Computed values

single gas-phase pair of neutral Nb and Tl atoms, lowest state found, referenced to the free atoms by scalar-relativistic r2SCAN (remark: not checked against measurements; lacks spin-orbit coupling, which matters here) → interatomic potential at 1.8 Å 10.85 eV, interatomic potential at 2 Å 3.963 eV, interatomic potential at 2.2 Å 0.512 eV, interatomic potential at 2.4 Å -1.048 eV, interatomic potential at 2.6 Å -1.651 eV
gas-phase reaction Hf(SiMe3)(NMe2)3 → Hf(NMe2)3 + SiMe3 by a collision-limit estimate on PBE0-D3(BJ) (remark: not checked against measurements) → log₁₀ of the upper-bound high-pressure-limit rate coefficient in s⁻¹ at 200 °C -10.6, log₁₀ of the upper-bound high-pressure-limit rate coefficient in s⁻¹ at 300 °C -5.3, log₁₀ of the upper-bound high-pressure-limit rate coefficient in s⁻¹ at 400 °C -1.6
SiH(NMe2)3 adsorbed on bare rutile SnO2(110), coverage 0.78 per nm², reacted: split into SiC6H18N3 (on O and Sn) and H (on O), 1 Si-H bond opened by rev-vdW-DF2//r2SCAN+rVV10 (remark: not checked against measurements; electrons probably enter the slab's conduction band, so it's sensitive to the cell and method; depends on the slab's thickness; other products may be lower) → reaction energy for chemisorption from the gas, with reaction at the surface (negative = exothermic) -4.43 eV
amorphous In-Ga-Zn-O (In:Ga:Zn = 1:4:1), Ga atom (neighbours O at 1.84, 1.86 and 1.86 Å; nearest metal Ga at 2.90 Å; 1.81 Å from the defect) with the most spin in its sphere at an O vacancy (charge +1; the missing O was bonded to 1 In and 2 Ga; nearest metals Ga at 1.5 Å, Ga at 1.8 Å, In at 2.2 Å, Ga at 3.4 Å and In at 3.4 Å) by LAK on r2SCAN geometries (remark: not checked against measurements; a learned potential made the glass; the isotropic part lacks core polarization; this form is never the stable one in HSE06) → a_iso for ⁶⁹Ga 902 MHz, principal hyperfine parameter A_ii(⁶⁹Ga), smallest by absolute value 841 MHz, principal ⁶⁹Ga hyperfine coupling constant of intermediate magnitude 847 MHz, largest-magnitude principal component of the gallium-69 hyperfine interaction 1018 MHz
substitutional Ti on one Al site 5.3 Å below the Al-terminated Al3Ta(110) surface by BEEF-vdW on rescaled rev-vdW-DF2 geometries (remark: the same calculation in rev-vdW-DF2 missed its lab check on pure metals) → Ti_Al defect formation energy with chemical potentials from solid Ti and solid Al 0.62 eV
an isolated pair of neutral O and Ge atoms, lowest electronic state found, positive if the Ge end is positive by scalar-relativistic r2SCAN → dipole moment with the atoms 1 Å apart -0.04 D, dipole moment with the atoms 1.1 Å apart 0.63 D, dipole moment with the atoms 1.2 Å apart 1.20 D, dipole moment with the atoms 1.3 Å apart 1.72 D, dipole moment with the atoms 1.4 Å apart 2.21 D
single gas-phase pair of neutral Nb and In atoms, lowest state identified, negative values mean the indium end is negative by scalar-relativistic r2SCAN → dipole moment with the atoms 2.4 Å apart -1.13 D
non-crystalline Ta2O5 with 4.7 surface OH groups per square nanometer, tetrakis(dimethylamido)hafnium adsorbed on a full inhibitor layer of aniline (bound by aniline + OH* → C6H6N* + H2O; 3.9 per nm²), 1.27 nm² periodic slab model by HSE06-D3(BJ)//r2SCAN+rVV10 (remark: not checked against measurements; one patch of a glass that a learned potential made; the slab has a lower form) → molecular E_ads, negative for exothermic adsorption -0.82 eV
Au2HfAl intermetallic [Fm-3m], r²SCAN geometry by PBEsol + Boltzmann transport with a constant mean free path (remark: the same calculation in r2SCAN missed its lab check; the lattice has imaginary phonons at 295 K in one or more functionals) → ordinary Hall coefficient for ω_cτ ≪ 1 at 295 K (R_H < 0 for electrons) -3.52 ×10⁻¹⁰ m³/C
Ce-doped monoclinic HfO2 (P21/c) with 6.25% of cation sites substituted, fully relaxed Hf30Ce2O64 supercell, one special quasi-random structure by r2SCAN+rVV10 → monoclinic angle β 99.1 degrees, volume per cation 34.80 Å3
Cs5Hg19 [I4/m], r2SCAN structure by r2SCAN + Boltzmann transport with a constant relaxation time (remark: this method missed its lab check on Hall coefficients for a constant mean free path) → low-field ordinary Hall constant at 295 K for a field applied along the a direction (positive if hole-like) -33.7 ×10⁻¹⁰ m³/C, low-field ordinary Hall coefficient R_H at 295 K for B ∥ c -17.5 ×10⁻¹⁰ m³/C, directionally averaged low-field Hall coefficient R_0 at T = 295 K -28.3 ×10⁻¹⁰ m³/C
TiN(001)–amorphous HfO2–TiN(001) junction with O added at an areal density of 5.2 nm⁻², Hf atom (bonded to 7 O at 2.04 to 2.35 Å; 2.8 Å from the defect's centre; 3.5 Å into the amorphous HfO2 from the electrode's outer plane) at H on O's site (2.6 Å into the amorphous HfO2 from the electrode's outer plane) in a stack by PBEsol ΔSCF on r2SCAN geometries (remark: atoms' shifts narrowly missed their lab check; one small model of the interface; the stack has a lower, rebuilt form; atoms move off their sites; a final state screened by an electron from the metal, up to 1 eV under the poorly screened one; the frozen core made Hf's shifts 21% too large in test molecules) → Hf 4f core-level shift relative to the same atom in the defect-free structure -0.09 eV, initial-state component of the Hf 4f CLS vs. the same atom in the defect-free cell -0.10 eV, final-state contribution to the Hf 4f core-level shift relative to the same atom without the defect 0.01 eV